First-principles data

crystal & symmetry & system & functional & remark & result \\
\hline
W occupying Al sites at the coincidence-lattice interface of Al3Sc(111) against Ta-terminated TaN(0001) (WC structure) & - & 0.87 nm² of interface per solute atom, surface cell ratio 1:4, relative rotation 0°, residual TaN strain -1.6% / -1.6% & GGA-PBEsol & the same calculation in r2SCAN missed its lab check; an idealized interface, with no sites tried inside the TaN; the conductor would break within itself first & Rice-Wang change in work of separation per solute atom, solute on the TaN fracture surface (negative if embrittling) 2.19 eV \\
gas-phase transition state of RuCl4 + N2O -> RuOCl4 + N2 (O transfer) & - & via the spin-singlet route & ωB97X-D3(BJ) & spin-contaminated & breaking N–O bond length 1.64 Å; Mayer bond order (MBO) of the N–O bond being broken 0.48; d(Ru–O) of the forming bond 1.85 Å; Mayer bond order of the incipient Ru···O bond 0.99 \\
NH-terminated TiN(111) (1 ML of NH on the sites of the next N layer) & - & O atom (bonded to Ru; accepting an H bond from N; one of 2 alike) of intact adsorbed RuO4, adsorption density 1.08 nm⁻² & r2SCAN ΔSCF on r2SCAN+rVV10 geometries & not checked against measurements; an idealized termination; a bond of the surface opens & O 1s binding energy shift relative to O bonded to Ru in gas-phase RuO4 (work function of the adsorbate-free surface added) -7.45 eV; O 1s BE shift, initial-state part (adsorbate-free surface WF added, reference: O bonded to Ru in gas-phase RuO4) -3.79 eV; electronic relaxation part of the work-function-corrected oxygen 1s XPS shift vs. O attached to Ru in RuO4 vapour (Φ of the adsorbate-free surface added) -3.66 eV \\
Ta4N5 & I4/m & Ge on Ta's site & optB86b-vdW on r2SCAN geometries & not checked against measurements & Ge impurity formation energy, referenced to bulk Ge and bulk Ta 4.61 eV \\
amorphous gallium-zinc oxide (1:2 Ga:Zn) & - & Zn atom (with a share of the trapped electrons; neighbours O at 1.96, 2.01 and 2.16 Å; nearest metal Ga at 2.61 Å; 1.9 Å from the defect) at an O vacancy holding one H (charge -1; as H on metal; the missing O was bonded to 1 Ga and 3 Zn; nearest metals Ga at 1.7 Å, Zn at 1.9 Å, Zn at 2.1 Å, Zn at 2.3 Å and Ga at 3.5 Å) & r²SCAN & a learned potential made the glass; metals trap two of the electrons, and in HSE06 such forms are almost never as stable as charge +1 & increase in s-electron count within the atomic sphere relative to the same atom without the defect 0.05 \\
O vacancy near the interface of SiO2 on polar 4H-SiC surfaces & - & 3.5 Å into the amorphous SiO2 from interface 1, the Si face, (0001), of 4H-SiC against SiO2, total charge 0, reaction: Si-Si + a free H atom → Si• + H-Si, or a bridge of H & r2SCAN+rVV10 & one path at one site in one model; the start is hardly a minimum; the reactants have a lower arrangement; not checked against measurements & forward activation energy 0.00 eV \\
bilayer of PtSSe (S-Pt-Se from the bottom) on PtSSe (Se-Pt-S from the bottom) in AcB BcA stacking & - & stacking listed bottom to top, anions in uppercase & DFT-LDA & not checked against measurements & energy relative to AcB CaB stacking 137.11 meV per unit cell; van der Waals gap (distance between facing atomic planes) 3.590 Å \\
alpha-cristobalite SiO2 (101) surface carrying 4.9 × 10¹⁴ single silanols/cm² & - & band of the symmetric Si-N stretch of N bonded to two C and Si (mixed with the Si-C stretch of CH3 bonded to Si; symmetric N-C stretch of CH3 bonded to N; one mode per cell) at the reacting site after the step O-H* + SiMe2(NMe2)2 → O-SiMe(NMe2)2* + CH4, 1.6 nm² surface cell & GGA-PBEsol & not checked against measurements; the product may have lower forms; less sure, as it couples to atoms that were held & IR intensity per cell with the field normal to the surface 0.3 km/mol \\